Simulation summary

At the scalar-relativistic CCSD(T) level, the Mo + Mo system (two neutral atoms in free space) (lowest electronic state found, relative to the separate atoms) (remark: not checked against measurements) shows a V(r = 0.45 Å) of 3566.6 eV, a V(r = 0.5 Å) of 2566.3 eV, a V(r = 0.6 Å) of 1444.3 eV, a V(r = 0.7 Å) of 862.9 eV, a V(r = 0.8 Å) of 516.7 eV and a V(r = 0.9 Å) of 303.7 eV.
According to DFT-PBEsol, Pt_Ge in zinc-blende GeSi (ordered model, neutral) (remark: rough, as its electronic state depends on the k-points; rough, as an atom is too loosely held to be harmonic; the force constants are rough) has a minimum principal value of the onsite force-constant tensor Φii of the platinum atom of 13.3 eV/Å², an intermediate principal on-site spring constant k_mid of platinum of 13.3 eV/Å² and an on-site IFC of Pt (stiffest axis) of 18.8 eV/Å².
At the DFT-r2SCAN level, a dangling bond on a Si atom with two Si-Ge bonds and one Si-Si bond near the interface of a HfO2/SiO2 gate stack on Si0.75Ge0.25(001) pseudomorphically strained to Si (0.6 Å into the Si0.75Ge0.25 from interface 4, the lower (001) face of Si0.75Ge0.25 against SiO2, total charge 0, reaction: Si• + HCl → Si-Cl + H) (remark: one path at one site in one model; the released atom ends up bonded, not free; not checked against measurements) shows an energy of reaction (final minus initial state) of -0.44 eV.
According to r²SCAN-D4//ωB97X-D3(BJ), the product complex of the gas-phase reaction HfI4 + Si(NH2)3 → HfI3 + SiI(NH2)3 (doublet; second reactant: a molecular model of a K centre, which is a threefold Si with an unpaired electron; surface modeled: silicon nitride) (remark: not checked against measurements; strong spin-orbit coupling is left out) has a ΔH(298 K) relative to separated reactants of -120.3 kJ mol⁻¹.
According to r²SCAN+rVV10, one Kr atom in amorphous Si28B6P4O75 (BPSG, 3 B : 2 P : 14 Si) (at one cell's lowest site, centred 3.09 Å from the nearest atom of the undisturbed glass, closest contact Kr to O 3.23 Å, at rest) (remark: the glass is a bond-switching model) has a Bader charge on Kr of 0.02 e, a displacement of the most displaced atom of the amorphous host of 0.13 Å and a strain energy of the glass network of 0.01 eV.
At the r²SCAN+rVV10 level, one Rh atom on free-standing graphene with a four-atom hole (one C and its three neighbours) whose 6 rim atoms each carry one H (remark: this method missed its lab check; a lower state that displaces an atom of the sheet isn't counted) shows a binding strength at the deepest site, measured from the isolated atom (positive if bound) of 2.88 eV, an adsorption energy at the most stable site relative to bulk Rh, negative if more stable than the bulk of 2.91 eV and an energy at the most stable site relative to an adatom on the pristine sheet of -1.48 eV.
At the r²SCAN+rVV10 level, initially bare NiSi(010), in the setting Pnma, whose b is the shortest axis, after adsorbing 10.6 Br per nm² (1.13 nm² cell) (remark: a rebuilt layer, which a real surface needn't reach; from a provisional projection; the starting surface has a lower form) shows an ICOHP before modification, averaged over the intact back bonds between Ni and lifted surface Si bound to 3 added Br of -2.27 eV and an ICOHP on the modified surface averaged over the intact backbonds to Ni neighbors of a raised surface Si bearing 3 added Br of -3.33 eV.
According to HSE06 ΔSCF on r²SCAN geometries, an O atom (neighbours Zn at 1.91 Å (which has 4 O), Zn at 2.01 Å (5 O), In at 2.18 Å (5 O), In at 2.32 Å (6 O); 1.87 Å from the defect) at an O vacancy holding one H (charge +1; as H on metal; the missing O was bonded to 1 In, 1 Ga and 1 Zn; nearest metals In at 1.9 Å, Ga at 2.3 Å, Zn at 2.4 Å, In at 2.8 Å and In at 3.4 Å) in amorphous-phase InGaZnO4 (remark: not checked against measurements; a learned potential made the glass; without the cell's charged background, about 0.2 eV higher per unit of positive charge) has a XPS chemical shift ΔEb of the O 1s level relative to its mean in the defect-free film of 0.19 eV.
According to optB88-vdW//rev-vdW-DF2, Al(CH3CH(CH2)CH3)3 adsorbed on Al/Ni-terminated NiAl(110) precovered with 7.3 CO per nm² (1.64 nm² cell) (remark: a rough estimate, and no saddle) has a molecular penetration barrier of the covering layer, gas-phase reference of -0.16 eV.
At the rev-vdW-DF2 level, the reaction Ti(CH3CH(CH3)O)3(NH2)* → Ti(CH3CH(CH3)O)2(NH2)* + CH3CH(CH3)O* on N/Ti-terminated TiN(100) shows a Ti-O bond length in the transition state (breaking bond) of 3.62 Å, an imaginary frequency of the transition state (magnitude, rigid slab) of 57 cm^-1, a q_Bader(ads) at the TS of -0.87 e and a ZPE correction to the forward barrier of -0.05 eV.
At the LDA on r²SCAN+rVV10 geometries level, the 180° ferroelectric domain wall parallel to (010) in the polar orthorhombic (Pca2_1) phase of HfO2 (with the tetragonal pattern reversed and the polar layers in register, which is locally Pbca, at -2% biaxial strain across the polar axis) (remark: not checked against measurements) shows a domain-wall energy of -74.7 mJ/m² and a coherent domain-wall motion barrier per step, with O kept in its cation tetrahedron of 482.9 mJ/m².
According to r²SCAN + Kubo-Greenwood on PBEsol geometries, randomly placed N atoms on C sites in TaC [Fm-3m] (2.9 per 100 lattice sites, or 6% of the C sites, atoms at rest, averaged over directions) (remark: not checked against measurements; the extrapolation to zero broadening is over 20% unsure) has a ρ_res of 8.0 micro-ohm cm and a concentration-normalised residual resistivity of the defects of 2.8 μΩ cm per % of sites.
At the r²SCAN+rVV10//rev-vdW-DF2 level, CH3C(CH3)O on Rh(111) (remark: the same calculation in rev-vdW-DF2 missed its lab check on binding energies; the slab's lower magnetic state isn't used) shows an adsorption Gibbs free energy ΔG_ads(T, p) at T = 200 °C and p = 10 Pa, harmonic approximation of 0.18 eV, an adsorption Gibbs free energy ΔG_ads(T, p) at T = 300 °C and p = 10 Pa, harmonic approximation of 0.47 eV and an adsorption Gibbs free energy ΔG_ads(T, p) at T = 400 °C and p = 10 Pa, harmonic approximation of 0.75 eV.
At the transition-state theory on RPBE//r²SCAN+rVV10 level, the reaction O-Hf(NEtMe)3* + H2Se → O-Hf(NEtMe)2(SeH)* + HNEtMe (co-reactant's ligand exchange; following O-H* + Hf(NEtMe)4 → O-Hf(NEtMe)3* + HNEtMe; the grafted Hf is bonded to one O and one OH of the surface) on α-cristobalite SiO2(101) with 4.9 single silanols per nm² (1.63 nm² cell) (remark: r2SCAN+rVV10 missed its lab check on barriers; a lower path may exist) shows a log₁₀ of the rate of crossing the barrier from the gas, per free site, in s⁻¹, at p = 1 Torr and T = 100 °C of -7.5, a log₁₀ of the rate of crossing the barrier from the gas, per free site, in s⁻¹, at p = 1 Torr and T = 200 °C of -5.5, a log₁₀ of the rate of crossing the barrier from the gas, per free site, in s⁻¹, at p = 1 Torr and T = 300 °C of -4.2 and a log₁₀ of the rate of crossing the barrier from the gas, per free site, in s⁻¹, at p = 1 Torr and T = 400 °C of -3.2.
According to DFT-HSE06, a regular Si-Si bond with added 2 H near the interface of nitrided SiO2 on Si(001) (1.2 Å into the Si from interface 1) (remark: one site in one model) has a net spin magnetic moment in charge state +1 of 1 μ_B and a largest Hirshfeld atomic magnetic moment, on Si, in charge state +1 of 0.44 μ_B.
At the RPBE + transition-state theory with r²SCAN vibrations level, IrSi [Pnma] (stoichiometric crystal) (remark: the same calculation in r2SCAN missed its lab check on diffusion in compounds; the perfect crystal would probably distort at 0 K; the crystal distorts easily, so it may depend on the cell; may not be converged with the cell's size; a lower path may exist) shows an Arrhenius activation energy of the b-axis net-transport diffusion coefficient (not the tracer one) of Si at 300 °C of 2.83 eV, a lg D of Si parallel to b at 100 °C, mass-transport diffusivity rather than tracer diffusivity, D in cm² s⁻¹ of -41.4, a lg D of Si parallel to b at 300 °C, mass-transport diffusivity rather than tracer diffusivity, D in cm² s⁻¹ of -28.1 and a lg D of Si parallel to b at 400 °C, mass-transport diffusivity rather than tracer diffusivity, D in cm² s⁻¹ of -24.4.
At the rev-vdW-DF2//r²SCAN+rVV10 level, a neutral C atom on Si's site in clean Si(001)-(2×1) with a top layer of P (2.36 nm² cell) (remark: r2SCAN+rVV10 missed its lab check) shows an energy change on moving the atom from the ninth to the second layer of 0.85 eV, an E(layer 3, between dimer rows) − E(layer 9) of 0.79 eV, an E(layer 3, under a dimer row) − E(layer 9) of -1 eV, a segregation energy from the ninth to the fourth atomic layer (between the dimer rows), negative if favourable of 0.44 eV, a ΔE(9→4) under a dimer row, negative when favorable of -0.58 eV and an E_seg, 9th → 6th layer (negative if favorable) of -0.03 eV.
At the DFT-HSE06 level, interstitial N in monoclinic ZrO2 [P21/c] (remark: a lower state may be missing; the guest may have taken a host atom's site; the host's gap may be too narrow; this method missed its lab check) shows a (-/3-) thermodynamic transition level above the valence band edge of 3.81 eV and a (-/3-) thermodynamic transition level below the conduction band edge of 1.46 eV.
At the r²SCAN+rVV10 level, an F atom (bonded to Si of the surface; accepting an H bond from F) of reacted XeF2 (split into Xe (with no bond to the surface), HF (with H from the slab, with no bond to the surface) and F (on Si)) on 4H-SiC(0001) surface with each topmost Si atom capped by one H atom (coverage 1.02 per nm²) (remark: other products may be lower) shows a F(adsorbate)-Si(surface) bond distance of 1.62 Å, a H···A distance as acceptor A in F–H···A of 1.79 Å and a Δz above the uppermost heavy atom of the adsorbate-free surface of 1.6 Å.
At the PBEsol on HSE06 geometries level, W_Ti in rutile (TiO2) (charge +1, spin 1/2, about D2h symmetry, nucleus: W with 6 O at 1.91 to 1.98 Å, part of the defect and with the most spin) (remark: transition-metal guests' couplings missed their lab check; much of the isotropic part may be the PAW potential's error; the PAW potential made test molecules' isotropic parts too large; the orbital term is left out, and may be large; the isotropic part lacks core polarization) shows an A_iso(¹⁸³W) of -21.1 MHz.
At the rev-vdW-DF2 level, SiH4 on clean Mo(110) (coverage 0.89 per nm², reacted: split into SiH (on Mo) and 3 × H (on Mo), 3 Si-H bonds opened) (remark: the same calculation in r2SCAN+rVV10 missed its lab check; other products may be lower) shows a reactive adsorption energy relative to the gas-phase molecule (negative = exothermic) of -2.83 eV.
At the r²SCAN on r²SCAN+rVV10 geometries level, one Ar atom in Si40C44H60 model of a-SiC:H at 42 at% H (at one cell's lowest site, centred 2.26 Å from the nearest atom of the undisturbed glass, closest contact Ar to H 2.44 Å) (remark: not checked against measurements; the glass is a bond-switching model) shows a dissolution energy (referenced to the free gas, negative if favorable) of 0.29 eV.
According to r²SCAN+rVV10, Sc/P co-doped tetragonal Hf0.5Zr0.5O2 (P42/nmc) with 3.12% Sc and 3.12% P on the cation sites (stress-free, one quasi-random Hf15Zr15ScPO64 cell) (remark: not checked against measurements) has a calculated energy band gap (counting any defect levels) of 4.73 eV.
According to rev-vdW-DF2, a 4-layer stack of BN in Ab Ca Ac Ca stacking (sites lettered from the bottom, anions in capitals) (remark: not checked against measurements) has a ⟨φ⟩_2 − ⟨φ⟩_1 (layer averages of the electrostatic potential at the atoms, numbered from the lowest layer) of -105.0 mV, a ⟨φ⟩_3 − ⟨φ⟩_2 (layer averages of the electrostatic potential at the atoms, numbered from the lowest layer) of -2.3 mV and a ⟨φ⟩_4 − ⟨φ⟩_3 (layer averages of the electrostatic potential at the atoms, numbered from the lowest layer) of -28.5 mV.
At the DFT-PBEsol level, randomly placed H atoms on N sites in Ta2N [P-3m1] (12.1 per 100 lattice sites, or 36% of the N sites) (remark: a cell changed shape, which a film might not allow) shows a typical spacing from one hydrogen atom to the closest other hydrogen atom of 2.88 Å, a typical nearest-neighbor distance from H to N of 2.93 Å, a typical nearest-neighbor distance from H to Ta of 2.04 Å, a typical spacing from one nitrogen atom to the closest other nitrogen atom of 2.97 Å, a typical nearest-neighbor distance from N to Ta of 2.11 Å and a typical spacing from one tantalum atom to the closest other tantalum atom of 2.82 Å.
At the DFT (LDA) level, (Zn, Hf)-codoped w-AlN with Zn on 16.7% and Hf on 16.7% of cation sites ((0001) film at 0% biaxial strain, one quasi-random Al32Zn8Hf8N48 cell) (remark: not checked against measurements) shows a longitudinal acoustic velocity along c (open circuit) of 7.42 km s⁻¹.
According to rev-vdW-DF2, an ordered monolayer of the carboxylic acid C9H18O2 (R-COOH → RCOO* + H*, R = octyl, H* on a surface anion) on bare monoclinic WO3(001) (3.69 molecules per nm², 2 per cell) (remark: this kind of calculation missed its lab check; protons moved, so the layer isn't quite the equation's product) has a monolayer thickness (top atom of the uncoated surface to top atom of the molecules, excluding H) of 7.7 Å.
At the HSE06 on r²SCAN geometries level, a Zn atom (bonded to 4 O at 1.95 to 2.12 Å) in amorphous Ga-Zn oxide (Ga:Zn = 1:5) (defect-free, quenched sample 2) (remark: such values missed their lab check; a learned potential made the glass) shows a ⁶⁷Zn quadrupolar coupling constant C_Q of -20.3 MHz.
At the HSE06 ΔSCF on r²SCAN geometries level, the O_i–O_i center in bixbyite Y2O3 (charge -2, atom: O with 4 Y at 2.16 to 2.23 Å and 6 O at 2.61 to 2.70 Å, part of the defect) (remark: such values missed their lab check) shows a ΔEB(O 1s) relative to the perfect crystal of -1.36 eV.
At the ωB97X-D3(BJ) level, the gas-phase ligand exchange Ru(C2H5)Cp(CO)2 + SiCl4 → RuCpCl(CO)2 + SiCl3CH2CH3 shows a length of the reacting Ru–C bond in the first reactant of 2.13 Å, a Mayer bond order (MBO) of the reactive Ru–C bond in the first reactant of 0.91, a first reactant's Hirshfeld charge on ruthenium of 0.33 e, a Si–Cl bond length (reacting bond, second reactant) of 2.02 Å, a Si-Cl Mayer BO (reacting bond, reactant 2) of 1.25 and a charge on the silicon centre in the second reactant by Hirshfeld partitioning of 0.34 e.
According to HSE06-D3//r²SCAN+rVV10, BuPO3H2 adsorbed on Si(100)-(2×1), with one H on each dimer atom (coverage 0.42 per nm², intact) (remark: not checked against measurements) has an energy of adsorption, negative when adsorption is favorable of -0.80 eV.
According to DLPNO-CCSD(T)/CBS//B3LYP-D4 plus ωB97M-V/SMD solvation, aqueous-phase scission of the silicon–oxygen bond in Si(OSiH3)(OH)2-OSiH3 (a molecular model for SiO2) by H2O2 (whose oxygen–oxygen bond stays intact) (3 further explicit waters, etchant at 1 mol/L, associative path) (remark: this method missed its lab check; the change with temperature is unreliable) has a log10 of the per-bond transition state theory rate in s⁻¹ at 80 °C in 1 M etchant of -2.6.